Simulation summary

rutile TiO₂ | G0W0 with the Bethe-Salpeter equation (from r2SCAN) | calculated optical energy gap from BSE on top of G0W0: 3.17 eV | lowest G₀W₀-BSE excitation energy at Q = 0: 3.17 eV | calculated binding energy of the exciton associated with the optical gap: 0.22 eV [experiment: band gap = 3.0 eV (rutile, direct)]
BaY₂O₄ (barium yttrium oxide) (Pnma) | G0W0 with the Bethe-Salpeter equation (from r2SCAN) | calculated optical energy gap from BSE on top of G0W0: 5.05 eV | lowest G₀W₀-BSE excitation energy at Q = 0: 5.05 eV | calculated binding energy of the exciton associated with the optical gap: 0.43 eV
K₂Mg₂O₃ (potassium magnesium oxide) (P2₁/c) | G0W0 with the Bethe-Salpeter equation (from r2SCAN) | calculated optical energy gap from BSE on top of G0W0: 5.15 eV | lowest G₀W₀-BSE excitation energy at Q = 0: 5.15 eV | calculated binding energy of the exciton associated with the optical gap: 0.66 eV
spinel ZnIn2O4 (Fd-3m) | G0W0 with the Wannier-Mott model (from r2SCAN) (remark: with the binding by the Wannier-Mott model) | calculated optical energy gap from BSE on top of G0W0: 3.12 eV | lowest G₀W₀-BSE excitation energy at Q = 0: 3.16 eV